additional S atom in a-Ti42Si8N50, mean over cells, without zero-point energy / r2SCAN (remark: not checked against measurements; the glass itself settled at a site, which makes this unsure; a most stable site has a host atom moved to another place, and a lower one may have been missed; a cell of the glass isn't fully settled; the settled glass's own saddles weren't calculated, which makes the barrier unsure; a site's energy may be too low, if the glass itself settled; for H in metallic glasses such barriers are mostly above the measured ones; a learned potential made the glass) / diffusion activation energy 3.83 eV
additional S atom in a-Ta2N, in one cell, at the highest saddle of the easiest endless path, with nearby atoms Ta 2.35, Ta 2.40, Ta 2.41, Ta 2.44, Ta 2.60, N 2.68, Ta 2.68 Å away, without zero-point energy / PBEsol on rescaled r²SCAN geometries (remark: not checked against measurements; a most stable site has a host atom moved to another place, and a lower one may have been missed; an unconverged hop may be higher; for H in metallic glasses such barriers are mostly above the measured ones; a learned potential made the glass) / diffusion activation energy 3.44 eV
additional C atom in a-Ta4N, in one cell, at the highest saddle of the easiest endless path, with nearby atoms Ta 2.03, Ta 2.04, Ta 2.25, Ta 2.26, Ta 2.28 Å away, without zero-point energy / r2SCAN (remark: not checked against measurements; the glass itself settled at a site, which makes this unsure; for H in metallic glasses such barriers are mostly above the measured ones; a learned potential made the glass) / diffusion activation energy 2.40 eV
additional N atom in a-TaC, in one cell, at the highest saddle of the easiest endless path, with nearby atoms Ta 1.91, Ta 1.98, Ta 2.00 Å away, without zero-point energy / r2SCAN (remark: not checked against measurements; the glass itself settled at a site, which makes this unsure; a cell of the glass isn't fully settled; the settled glass's own saddles weren't calculated, which makes the barrier unsure; a most stable site has a host atom moved to another place, and a lower one may have been missed; the chain of hops may not join up in DFT; for H in metallic glasses such barriers are mostly above the measured ones; a learned potential made the glass) / diffusion activation energy 4.21 eV
additional He atom in a-Ta2N, in one cell, at the highest saddle of the easiest endless path, with nearby atoms Ta 1.82, Ta 2.05, Ta 2.19 Å away, without zero-point energy / PBEsol on rescaled r²SCAN geometries (remark: not checked against measurements; a most stable site has a host atom moved to another place, and a lower one may have been missed; one hop may have a higher saddle; for H in metallic glasses such barriers are mostly above the measured ones; a learned potential made the glass) / diffusion activation energy 2.58 eV
an extra B atom in amorphous Ti35Al15N50, mean over cells, without zero-point energy / RPBE on rescaled r²SCAN geometries (remark: not checked against measurements; the glass itself settled at a site, which makes this unsure; the glass itself settled at a saddle, which makes this unsure; a most stable site has a host atom moved to another place, and a lower one may have been missed; a site's energy may be too low, if the glass itself settled; a cell of the glass isn't fully settled; the settled glass's own saddles weren't calculated, which makes the barrier unsure; for H in metallic glasses such barriers are mostly above the measured ones; a learned potential made the glass) / diffusion activation energy 2.83 eV
additional Cl atom in a-TiN, mean over cells, without zero-point energy / RPBE on rescaled r²SCAN geometries (remark: not checked against measurements; the glass itself settled at a site, which makes this unsure; a most stable site has a host atom moved to another place, and a lower one may have been missed; one hop may have a higher saddle; an unconverged hop may be higher; a site's energy may be too low, if the glass itself settled; the chain of hops may not join up in DFT; for H in metallic glasses such barriers are mostly above the measured ones; a learned potential made the glass) / diffusion activation energy 3.81 eV
additional Cl atom in a-Ti35Al15N50, mean over cells, without zero-point energy / r2SCAN (remark: not checked against measurements; the glass itself settled at a site, which makes this unsure; the glass itself settled at a saddle, which makes this unsure; a cell of the glass isn't fully settled; the settled glass's own saddles weren't calculated, which makes the barrier unsure; a most stable site has a host atom moved to another place, and a lower one may have been missed; one hop may have a higher saddle; an unconverged hop may be higher; leaves out a cell with no converged saddle; for H in metallic glasses such barriers are mostly above the measured ones; a learned potential made the glass) / diffusion activation energy 4.14 eV
additional N atom in a-W4N, mean over cells, without zero-point energy / r2SCAN (remark: not checked against measurements; the glass itself settled at a site, which makes this unsure; the glass itself settled at a saddle, which makes this unsure; exchange with the host's own atoms wasn't searched, and may be easier; for H in metallic glasses such barriers are mostly above the measured ones; a learned potential made the glass) / diffusion activation energy 2.17 eV
additional He atom in a-Ta36Si14N50, mean over cells, without zero-point energy / RPBE on rescaled r²SCAN geometries (remark: not checked against measurements; a cell of the glass isn't fully settled; the settled glass's own saddles weren't calculated, which makes the barrier unsure; the glass itself settled at a site, which makes this unsure; a most stable site has a host atom moved to another place, and a lower one may have been missed; for H in metallic glasses such barriers are mostly above the measured ones; a learned potential made the glass) / diffusion activation energy 2.55 eV
additional Cl atom in a-Ru72B28, in one cell, at the highest saddle of the easiest endless path, with nearby atoms B 1.82, Ru 2.24, Ru 2.25, Ru 2.30, Ru 2.51, Ru 2.76, Ru 2.79, Ru 2.87 Å away, without zero-point energy / PBEsol on rescaled r²SCAN geometries (remark: not checked against measurements; a most stable site has a host atom moved to another place, and a lower one may have been missed; for H in metallic glasses such barriers are mostly above the measured ones; a learned potential made the glass) / diffusion activation energy 2.17 eV
additional F atom in a-Ti47N33O20, in one cell, at the highest saddle of the easiest endless path, with nearby atoms Ti 1.94, Ti 1.97, Ti 2.01 Å away, without zero-point energy / RPBE on rescaled r²SCAN geometries (remark: not checked against measurements; the glass itself settled at a site, which makes this unsure; the glass itself settled at a saddle, which makes this unsure; a most stable site has a host atom moved to another place, and a lower one may have been missed; for H in metallic glasses such barriers are mostly above the measured ones; a learned potential made the glass) / diffusion activation energy 2.83 eV
additional He atom in a-Ti35Al15N50, mean over cells, without zero-point energy / RPBE on rescaled r²SCAN geometries (remark: not checked against measurements; the glass itself settled at a site, which makes this unsure; leaves out a cell with no converged saddle; for H in metallic glasses such barriers are mostly above the measured ones; a learned potential made the glass) / diffusion activation energy 1.93 eV